According to r2SCAN+SOC + Boltzmann transport, Nb3B4 (Immm) (remark: the same calculation in r2SCAN missed its lab check) has a phonon-limited resistivity at 373 K (along a) of 11.1 μΩ cm, a phonon-limited resistivity at 373 K (along b) of 14.6 μΩ cm, a phonon-limited resistivity at 373 K (along c) of 15.9 μΩ cm and a phonon-limited resistivity at 373 K (averaged over directions) of 13.5 μΩ cm.